{"formula": "gas-phase DEA reaction TeBr(NH2) + e⁻ → Te(NH2) + Br⁻", "xc": "B2GP-PLYP-D3(BJ)//ωB97X-D3(BJ)", "remark": "not checked against measurements", "0 K thermochemical threshold energy [eV]": -0.99}